GaAlN$_{2}$ in #166 by r²SCAN => calculated bandgap 3.03 eV
GeSi$_{5}$N$_{8}$ in #166, under biaxial strain of -3% in the (0001) plane, other dimensions fixed by GGA-PBEsol => mean distance to the closest neighbouring atom 1.779 Å, minimum first-shell distance around N 1.733 Å, longest N bond length in the first coordination shell 1.919 Å
Ta4MoC5 in C2/m by PET-OMAD-S (machine-learned potential) => E$_{form}$ -0.53 eV per atom
PdNi3GeSi3 in Pm by PET-OMat-S (machine-learned potential) (remark: without LO-TO splitting) => top zone-centre optical mode 395 cm^-1
wurtzite GaP in P63mc, +2.4% uniaxial strain along [11-20], other dimensions held by GGA-PBE (remark: doubtful) => mean electronic dielectric constant ε$_{∞}$ 10.53; vs lab value: unstrained GaP (F-43m): electronic permittivity = 9.04 (300 K)
monoclinic ZrO$_{2}$ in #14, under biaxial strain of +2.25% in the (001) plane, other dimensions fixed by GGA-PBE => mean distance to the closest neighbouring atom 2.107 Å, minimum first-shell distance around O 2.077 Å, longest O bond length in the first coordination shell 2.390 Å
Sr$_{2}$HfZrO$_{6}$ in #123 by GGA-PBE (remark: doubtful: it includes the strain energy of another functional's geometry) => E$_{form}$ -3.38 eV per atom
AuNiZn$_{2}$ in #225 by GGA-PBEsol (remark: without LO-TO splitting) => top zone-centre optical mode 189 cm^-1
MnFeOS in Pm by MACE-MPA-0 (machine-learned potential) => shear modulus (VRH average) 23.88 GPa, polycrystalline Young's modulus (Hill) 65.22 GPa, isotropic Poisson ratio (VRH) 0.366, speed of sound (longitudinal, polycrystalline) 5.327 km s⁻¹, S-wave velocity of the polycrystalline material 2.452 km s⁻¹, Debye temperature derived from elastic moduli 322.4 K
NbTa$_{3}$ in #123 by GGA-PBEsol => D$_{calc}$ 14.97 g/cm³, mean distance to the closest neighbouring atom 2.840 Å, cell length a 4.632 Å, lattice constant c 3.286 Å, ⟨d$_{NN}$⟩ (Ta site, 8-fold coordination) 2.840 Å
beta′-NbRu by r²SCAN => DOS within ~0.2 eV of E$_{F}$ 1.094 states/eV per atom, average Fermi velocity 4.911 10⁵ m/s
Mo$_{3}$Fe$_{2}$C in #213 by GGA-PBE => cell length a 6.727 Å
VMoSe$_{3}$S in #156 by PBE+D3(BJ) => E$_{form}$ -0.76 eV per atom
YTaO$_{4}$ in #115 by r2SCAN+D3(BJ) => lowest zone-centre optic mode frequency (negative when imaginary) -175.8 cm^-1
KSbCuO$_{3}$ in #44 by GGA-PBEsol => D$_{calc}$ 5.509 g/cm³, mean distance to the closest neighbouring atom 2.042 Å, cell length a 3.506 Å, b-axis length 3.883 Å, lattice constant c 12.06 Å, average distance from the Sb site to the atoms in its nearest-neighbour shell 2.030 Å
AuAlAsI in #160 by PBEsol+D3(BJ) (remark: without LO-TO splitting) => top zone-centre optical mode 390 cm^-1
CoTe2, sheet, +2% biaxial strain in its plane by GGA-PBE => DOS within ~0.2 eV of E$_{F}$ 0.846 states/eV per atom, strain energy 6.288 meV per atom, average in-plane stress (tensile positive) 1.178 N/m
Ru$_{3}$PtPdSi$_{5}$ in #99 by MACE-MPA-0 (machine-learned potential) (remark: without LO-TO splitting) => top zone-centre optical mode 400 cm^-1
wurtzite ZnS in P63mc, +3.6% shear strain between [11-20] and [1-100] by r²SCAN => calculated direct band gap 2.548 eV; vs lab value: unstrained ZnS (2H, P63mc): band gap = 3.91 eV (2 K, gap at Gamma)
Heusler Co2MnGa in Fm-3m by r²SCAN => cell volume per atom 11.4 Å^3/atom
Cd$_{5}$S$_{4}$Se in #8 by r²SCAN => cell volume per atom 26.1 Å^3/atom
La2Au4GaSb in R-3m by PET-MAD-S 1.6 (machine-learned potential) => single-crystal elastic constant C11 74.99 GPa, single-crystal elastic constant C12 83.43 GPa, single-crystal elastic constant C13 66.71 GPa, single-crystal elastic constant C33 95.08 GPa, single-crystal elastic constant C44 1.01 GPa
Fe$_{2}$Co$_{2}$PdNi$_{3}$ in #25 by r2SCAN+rVV10 (remark: doubtful: it includes the strain energy of another functional's geometry) => E$_{form}$ -0.07 eV per atom
tetragonal perovskite PbTiO$_{3}$, under uniaxial strain of +0.8% in the [110] direction by GW (G0W0@LDA) => calculated direct band gap 3.613 eV
Hf2SnO6 in Immm by r²SCAN => calculated bandgap 2.62 eV
NaCl-type InTe, +1% (001) biaxial strain by revPBE => DOS within ~0.2 eV of E$_{F}$ 0.443 states/eV per atom
WVS2Se2 in P3m1 by rev-vdW-DF2 => DOS within ~0.2 eV of E$_{F}$ 0.333 states/eV per atom, spin polarisation in the vicinity of the Fermi level -32.74 %, max. atomic spin moment m$_{s}$ 0.697 μ_B
Fe2MnPd2Ni3 in Pmm2 by GGA-PBE (remark: not the ground state) => cell volume per atom 12.8 Å^3/atom
CdFeOS in #160, under uniaxial strain of -1.5% in the [0001] direction by GGA-PBEsol => cell length a 3.307 Å, lattice constant c 17.65 Å, D$_{calc}$ 6.446 g/cm³, mean distance to the closest neighbouring atom 2.303 Å, minimum first-shell distance around Fe 2.242 Å, longest Fe bond length in the first coordination shell 2.370 Å
corundum-type Ga$_{2}$O$_{3}$, +2.4% (0001) biaxial strain by PET-OMat-S (machine-learned potential) => strain energy 14.58 meV per atom, average of the two in-plane principal stresses (tension taken as positive) 9.355 GPa
Ag5CuSn2 in Pmm2, +1% uniaxial strain along [010] by r2SCAN+D3(BJ) => calculated bandgap 0.00 eV
In$_{4}$YSc$_{3}$N$_{8}$ in #156, -1% (11$\bar{2}$0) biaxial strain by GGA-PBEsol => directionally averaged hole effective mass (harmonic mean) 3.758 mₑ, strain energy 1.515 meV per atom, average of the two in-plane principal stresses (tension taken as positive) -1.467 GPa